Simulation summary

Compound  Space group  System  Theory  Remark  Density of states within about 0.2 eV of the Fermi energy [states/eV per atom]
VN  P-62m, No. 189  constrained to the TaN lattice  DFT-PBEsol  doubtful  0.414